half-Heusler MgCuSb, (001) biaxial strain, ε∥ = +3%, ε⊥ = 0 | r²SCAN | density of states within about 0.2 eV of the Fermi level: 0.118 states/eV per atom | energy relative to the unstrained cell: 16.90 meV/atom | mean in-plane stress, positive in tension: 4.366 GPa
Sr6Pt2Au (space group P-31m, no. 162), under biaxial strain of +2.4% in the (0001) plane | WC (remark: doubtful: the k-mesh, or the interpolation on it, may be too coarse) | density of states within about 0.2 eV of the Fermi level: 0.549 states/eV per atom
Pt2AgIn4 (space group R-3m) | HSE06 | density of states within about 0.2 eV of the Fermi level: 0.343 states/eV per atom
Cr2VWN4 (space group P3m1, no. 156) | PBEsol (remark: doubtful: the average over energy may be far from the value at the Fermi level itself, and can even change the other way) | density of states within about 0.2 eV of the Fermi level: 0.595 states/eV per atom
Sc4PdAg3 (space group P4/mmm) | rev-vdW-DF2 | density of states within about 0.2 eV of the Fermi level: 0.847 states/eV per atom
Ga4NAs3 (space group Cm, no. 8), shear strain of +1.5% between the [010] and [100] directions | r²SCAN | density of states within about 0.2 eV of the Fermi level: 0.029 states/eV per atom | energy relative to the unstrained cell: 0.584 meV/atom | shear stress: 0.640 GPa
Hf4Ti2SiGe3 (space group Amm2, no. 38), -1.2% [100] uniaxial strain | r²SCAN | density of states within about 0.2 eV of the Fermi level: 0.711 states/eV per atom | energy relative to the unstrained cell: 1.426 meV/atom | uniaxial stress, positive in tension: -2.286 GPa
Ag7Zn3 (space group C2/m, no. 12), under biaxial strain of -3% in the (001) plane | r²SCAN | density of states within about 0.2 eV of the Fermi level: 0.235 states/eV per atom | energy relative to the unstrained cell: 9.981 meV/atom | mean in-plane stress, positive in tension: -3.187 GPa
Pd3Cd (space group Pm-3m, no. 221), fixed Pd3In cell | LAK | density of states within about 0.2 eV of the Fermi level: 0.957 states/eV per atom
UPdAu4 (space group F-43m, no. 216) | PBEsol | density of states within about 0.2 eV of the Fermi level: 3.109 states/eV per atom
SnSbSe2 (space group P21/m, no. 11), under biaxial strain of -0.5% in the (001) plane | HSE06 | density of states within about 0.2 eV of the Fermi level: 0.157 states/eV per atom
WIr2 (space group C2/m, no. 12) | HSE06 | density of states within about 0.2 eV of the Fermi level: 0.640 states/eV per atom